Simulation summary

## the gas-phase reaction In(iPr-fmd)3 → In(iPr-fmd)2 + iPr-fmd, iPr-fmd: N,N'-diisopropylformamidinato
a collision-limit estimate on PBE0-D3(BJ) results
remark: not checked against measurements
log10 of an upper bound on the high-pressure rate constant in s⁻¹ (200 °C): -13.6
log10 of an upper bound on the high-pressure rate constant in s⁻¹ (300 °C): -7.2
log10 of an upper bound on the high-pressure rate constant in s⁻¹ (400 °C): -2.7

## gas-phase reaction YCp3(thf) → YCp3 + THF, thf: tetrahydrofuran
a collision-limit estimate on ωB97M(2)//PBE0-D3(BJ) results
remark: not checked against measurements; at the collision or kT/h limit
log10 of an upper bound on the high-pressure rate constant in s⁻¹ (400 °C): 13.1

## gas-phase reaction AlMe3(py) → AlMe3 + pyridine, py: pyridine
a collision-limit estimate on ωB97M(2)//PBE0-D3(BJ) results
remark: not checked against measurements
log10 of an upper bound on the high-pressure rate constant in s⁻¹ (200 °C): 6.4
log10 of an upper bound on the high-pressure rate constant in s⁻¹ (300 °C): 8.5
log10 of an upper bound on the high-pressure rate constant in s⁻¹ (400 °C): 9.9

## gas-phase reaction SeH(SH) → SeH + SH
a collision-limit estimate on PBE0-D3(BJ) results
remark: not checked against measurements
log10 of an upper bound on the high-pressure rate constant in s⁻¹ (200 °C): -10.0
log10 of an upper bound on the high-pressure rate constant in s⁻¹ (300 °C): -5.4
log10 of an upper bound on the high-pressure rate constant in s⁻¹ (400 °C): -2.2

## gas-phase reaction BF(OH)2 → B(OH)2 + F
a collision-limit estimate on r2SCAN-D4//PBE0-D3(BJ) results
remark: not checked against measurements
log10 of an upper bound on the high-pressure rate constant in s⁻¹ (200 °C): -58.4
log10 of an upper bound on the high-pressure rate constant in s⁻¹ (300 °C): -45.2
log10 of an upper bound on the high-pressure rate constant in s⁻¹ (400 °C): -35.9

## gas-phase reaction Ni(nacnac)2 → Ni(nacnac) + nacnac, nacnac: N,N'-dimethyl-2,4-pentanediiminato
a collision-limit estimate on ωB97M(2)//PBE0-D3(BJ) results
remark: not checked against measurements
log10 of an upper bound on the high-pressure rate constant in s⁻¹ (200 °C): -16.0
log10 of an upper bound on the high-pressure rate constant in s⁻¹ (300 °C): -9.6
log10 of an upper bound on the high-pressure rate constant in s⁻¹ (400 °C): -5.1

## gas-phase reaction [GaMe2(OEt)]2 → 2 GaMe2(OEt)
a collision-limit estimate on r2SCAN-D4//PBE0-D3(BJ) results
remark: not checked against measurements
log10 of an upper bound on the high-pressure rate constant in s⁻¹ (200 °C): -0.3
log10 of an upper bound on the high-pressure rate constant in s⁻¹ (300 °C): 3.2
log10 of an upper bound on the high-pressure rate constant in s⁻¹ (400 °C): 5.7

## the gas-phase reaction IrCp(CO)(SMe2) → IrCp(CO) + Me2S
a collision-limit estimate on ωB97M(2)//PBE0-D3(BJ) results
remark: not checked against measurements; a ground state's spin is unsure
log10 of an upper bound on the high-pressure rate constant in s⁻¹ (200 °C): -5.4
log10 of an upper bound on the high-pressure rate constant in s⁻¹ (300 °C): -1.0
log10 of an upper bound on the high-pressure rate constant in s⁻¹ (400 °C): 2.1